Computed values

Zr6CoNi (Amm2) by DFT-r2SCAN => 4d-projected electron count per Zr site in the occupied bands 3.1, occupied Zr 4d band center relative to the Fermi level -1.60 eV, 3d-projected electron count per Co site in the occupied bands 7.9, occupied Co 3d band center relative to the Fermi level -1.95 eV, 3d-projected electron count per Ni site in the occupied bands 8.8, occupied Ni 3d band center relative to the Fermi level -2.55 eV
Ba2YCr3O8 (P4/mmm) by r2SCAN+U => 2p-projected electron count per O site in the occupied bands 5.1, occupied O 2p band center relative to the Fermi level -3.84 eV
GdZnIn (P63/mmc) by DFT-r2SCAN => 5s-projected electron count per In site in the occupied bands 1.3, occupied In 5s band center relative to the Fermi level -6.01 eV, 5p-projected electron count per In site in the occupied bands 2.8, occupied In 5p band center relative to the Fermi level -2.16 eV
KHgF (#129) by r2SCAN+rVV10 => 3p-projected electron count per K site in the occupied bands 6.0, centroid of the occupied K 3p PDOS (E$_{VBM}$ = 0) -11.94 eV, 5d-projected electron count per Hg site in the occupied bands 10, centroid of the occupied Hg 5d PDOS (E$_{VBM}$ = 0) -5.73 eV, 2p-projected electron count per F site in the occupied bands 5.8, centroid of the occupied F 2p PDOS (E$_{VBM}$ = 0) -2.58 eV
CuPtAsO$_{6}$ (#15) by r2SCAN+U => 4p-projected electron count per As site in the occupied bands 1.1, occupied As 4p band center relative to the Fermi level -6.27 eV, 2p-projected electron count per O site in the occupied bands 4.9, occupied O 2p band center relative to the Fermi level -3.72 eV
AgAuIn$_{2}$S$_{4}$ (#121) by r2SCAN+rVV10 => 5p-projected electron count per In site in the occupied bands 1.5, 3p-projected electron count per S site in the occupied bands 4.7, centroid of the occupied S 3p PDOS (E$_{VBM}$ = 0) -3.62 eV
C$_{14}$H$_{12}$FNO$_{2}$ (#7) by r2SCAN+rVV10 => 2p-projected electron count per N site in the occupied bands 3.6, centroid of the occupied N 2p PDOS (E$_{VBM}$ = 0) -4.21 eV, 2p-projected electron count per F site in the occupied bands 5.3, centroid of the occupied F 2p PDOS (E$_{VBM}$ = 0) -6.24 eV
Nb2CoB2 (Cmmm) by DFT-r2SCAN => 4d-projected electron count per Nb site in the occupied bands 4.2, occupied Nb 4d band center relative to the Fermi level -3.33 eV, 3d-projected electron count per Co site in the occupied bands 7.6, occupied Co 3d band center relative to the Fermi level -3.01 eV, 2p-projected electron count per B site in the occupied bands 2.5, occupied B 2p band center relative to the Fermi level -4.77 eV
C$_{12}$H$_{19}$BiCl$_{2}$N$_{2}$ (#2) by r2SCAN+rVV10 => 2p-projected electron count per N site in the occupied bands 3.1, centroid of the occupied N 2p PDOS (E$_{VBM}$ = 0) -4.33 eV, 1s-projected electron count per H site in the occupied bands 0.7, centroid of the occupied H 1s PDOS (E$_{VBM}$ = 0) -5.11 eV, 2p-projected electron count per C site in the occupied bands 2.9, centroid of the occupied C 2p PDOS (E$_{VBM}$ = 0) -4.67 eV
Y$_{2}$Ir$_{5}$SnSi$_{2}$ (#127) by DFT-r2SCAN => 5p-projected electron count per Sn site in the occupied bands 2.7, occupied Sn 5p band center relative to the Fermi level -4.19 eV, 3p-projected electron count per Si site in the occupied bands 2.7, occupied Si 3p band center relative to the Fermi level -5.21 eV
BaLa$_{3}$ (#123) by DFT-r2SCAN => 5p-projected electron count per Ba site in the occupied bands 6.0, occupied Ba 5p band center relative to the Fermi level -14.45 eV, 5d-projected electron count per La site in the occupied bands 2.3, occupied La 5d band center relative to the Fermi level -0.94 eV, 4f-projected electron count per La site in the occupied bands 0.1, occupied La 4f band center relative to the Fermi level -0.69 eV
C$_{13}$H$_{10}$CuN$_{2}$O$_{6}$ (#2) by r2SCAN+rVV10 => 2p-projected electron count per C site in the occupied bands 2.5, centroid of the occupied C 2p PDOS (E$_{VBM}$ = 0) -5.56 eV, 2p-projected electron count per O site in the occupied bands 4.7, centroid of the occupied O 2p PDOS (E$_{VBM}$ = 0) -3.98 eV
RaLa$_{2}$H$_{8}$ (#71) by DFT-r2SCAN => 5d-projected electron count per La site in the occupied bands 1.9, centroid of the occupied La 5d PDOS (E$_{VBM}$ = 0) -2.44 eV, 4f-projected electron count per La site in the occupied bands 0.2, centroid of the occupied La 4f PDOS (E$_{VBM}$ = 0) -1.45 eV, 1s-projected electron count per H site in the occupied bands 1.3, centroid of the occupied H 1s PDOS (E$_{VBM}$ = 0) -2.25 eV
C$_{24}$H$_{30}$Ho$_{2}$O$_{18}$P$_{6}$ (#2) by r2SCAN+rVV10 => 3p-projected electron count per P site in the occupied bands 1.3, centroid of the occupied P 3p PDOS (E$_{VBM}$ = 0) -6.03 eV, 2p-projected electron count per O site in the occupied bands 5.0, centroid of the occupied O 2p PDOS (E$_{VBM}$ = 0) -3.82 eV
Na2ZnP2O7 (P42/mnm) by DFT-r2SCAN => 3d-projected electron count per Zn site in the occupied bands 9.9, centroid of the occupied Zn 3d PDOS (E$_{VBM}$ = 0) -3.86 eV, 3p-projected electron count per P site in the occupied bands 1.1, centroid of the occupied P 3p PDOS (E$_{VBM}$ = 0) -5.25 eV, 2p-projected electron count per O site in the occupied bands 5.1, centroid of the occupied O 2p PDOS (E$_{VBM}$ = 0) -2.95 eV
Y$_{2}$HfP$_{3}$ (#139) by DFT-r2SCAN => 4d-projected electron count per Y site in the occupied bands 2.1, 5d-projected electron count per Hf site in the occupied bands 2.8, 3p-projected electron count per P site in the occupied bands 3.9, occupied P 3p band center relative to the Fermi level -3.36 eV
La$_{2}$Rh$_{3}$SnGe$_{4}$ (#115) by DFT-r2SCAN => 5s-projected electron count per Sn site in the occupied bands 1.2, occupied Sn 5s band center relative to the Fermi level -8.21 eV, 5p-projected electron count per Sn site in the occupied bands 2.5, occupied Sn 5p band center relative to the Fermi level -4.08 eV, 4s-projected electron count per Ge site in the occupied bands 1.3, occupied Ge 4s band center relative to the Fermi level -8.98 eV
InZrTaO6 (P-31c) by DFT-r2SCAN => 5s-projected electron count per In site in the occupied bands 0.5, centroid of the occupied In 5s PDOS (E$_{VBM}$ = 0) -5.02 eV, 5p-projected electron count per In site in the occupied bands 0.7, centroid of the occupied In 5p PDOS (E$_{VBM}$ = 0) -3.48 eV, 4d-projected electron count per Zr site in the occupied bands 1.7, centroid of the occupied Zr 4d PDOS (E$_{VBM}$ = 0) -3.00 eV
MgCoGa$_{4}$ (#51) by DFT-r2SCAN => 3d-projected electron count per Co site in the occupied bands 8.1, occupied Co 3d band center relative to the Fermi level -1.85 eV, 4s-projected electron count per Ga site in the occupied bands 1.1, occupied Ga 4s band center relative to the Fermi level -6.52 eV, 4p-projected electron count per Ga site in the occupied bands 2.3, occupied Ga 4p band center relative to the Fermi level -3.98 eV
La$_{2}$PdAu$_{3}$Al$_{4}$ (#115) by DFT-r2SCAN => 5d-projected electron count per Au site in the occupied bands 9.5, occupied Au 5d band center relative to the Fermi level -5.49 eV, 3p-projected electron count per Al site in the occupied bands 2.2, occupied Al 3p band center relative to the Fermi level -2.91 eV
CaCuAu$_{4}$Ga$_{2}$ (#166) by DFT-r2SCAN => 3d-projected electron count per Cu site in the occupied bands 9.8, occupied Cu 3d band center relative to the Fermi level -2.55 eV, 5d-projected electron count per Au site in the occupied bands 9.7, occupied Au 5d band center relative to the Fermi level -4.93 eV, 4s-projected electron count per Ga site in the occupied bands 1.5, occupied Ga 4s band center relative to the Fermi level -6.49 eV
Y$_{6}$RuS$_{4}$ (#63) by DFT-r2SCAN => 4d-projected electron count per Y site in the occupied bands 2.1, occupied Y 4d band center relative to the Fermi level -2.97 eV, 4d-projected electron count per Ru site in the occupied bands 7.5, occupied Ru 4d band center relative to the Fermi level -1.79 eV, 3p-projected electron count per S site in the occupied bands 4.7, occupied S 3p band center relative to the Fermi level -5.27 eV
InP$_{4}$N$_{7}$ (#31) by DFT-r2SCAN => 2p-projected electron count per N site in the occupied bands 4.1, centroid of the occupied N 2p PDOS (E$_{VBM}$ = 0) -4.88 eV
Y$_{2}$NbFeSi$_{2}$ (#115) by DFT-r2SCAN => 4d-projected electron count per Y site in the occupied bands 2.1, occupied Y 4d band center relative to the Fermi level -1.89 eV, 4d-projected electron count per Nb site in the occupied bands 4.4, occupied Nb 4d band center relative to the Fermi level -2.17 eV, 3d-projected electron count per Fe site in the occupied bands 6.6, occupied Fe 3d band center relative to the Fermi level -2.68 eV